With PET-OMat-S (machine-learned potential), we obtain for YSc4N5 in R-3m a C44 of 137.2 GPa, a polycrystalline Poisson's ratio ν (Hill average) of 0.196, a longitudinal sound speed in the polycrystalline material of 8.955 km/s, a transverse elastic wave velocity in the polycrystal of 5.508 km/s and a Debye characteristic temperature from elastic data of 787.1 K. Calculations on LuY2N3 in No. 164 with GGA-PBEsol yield a C44 of 139.7 GPa, a polycrystalline Poisson's ratio ν (Hill average) of 0.194, a longitudinal sound speed in the polycrystalline material of 6.764 km/s, a transverse elastic wave velocity in the polycrystal of 4.167 km/s and a Debye characteristic temperature from elastic data of 569.9 K. Calculations on HfGeO4 (hafnium germanate) in No. 166 with CHGNet 0.3.0 (machine-learned potential) yield a C44 of 155.8 GPa, a polycrystalline Poisson's ratio ν (Hill average) of 0.384, a longitudinal sound speed in the polycrystalline material of 6.032 km/s, a transverse elastic wave velocity in the polycrystal of 2.618 km/s and a Debye characteristic temperature from elastic data of 405.9 K. With PBE+D3(BJ), we obtain for In5PAs4 in No. 160 (remark: doubtful) a C44 of 21.69 GPa, a polycrystalline Poisson's ratio ν (Hill average) of 0.319, a Vickers hardness predicted by an empirical model of 3.602 GPa, a longitudinal sound speed in the polycrystalline material of 4.108 km/s, a transverse elastic wave velocity in the polycrystal of 2.118 km/s and a Debye characteristic temperature from elastic data of 231.8 K. Calculations on rocksalt titanium nitride in No. 225 with LDA yield a C44 of 178.9 GPa. When TiN (Fm-3m) is measured, the C44 is 163 GPa (cubic). Calculations on Ru5Ni in No. 187 with MACE-MPA-0 (machine-learned potential) yield a C44 of 143.7 GPa, a polycrystalline Poisson's ratio ν (Hill average) of 0.261, a longitudinal sound speed in the polycrystalline material of 6.793 km/s, a transverse elastic wave velocity in the polycrystal of 3.864 km/s and a Debye characteristic temperature from elastic data of 537.4 K. With PET-OMat-S (machine-learned potential), we obtain for MgHfAs2 in No. 122 a C44 of 17.35 GPa, a polycrystalline Poisson's ratio ν (Hill average) of 0.377, a longitudinal sound speed in the polycrystalline material of 3.744 km/s, a transverse elastic wave velocity in the polycrystal of 1.662 km/s and a Debye characteristic temperature from elastic data of 184.0 K. Calculations on CdSnPBi in No. 160 with PET-OMat-S (machine-learned potential) yield a C44 of 4.43 GPa.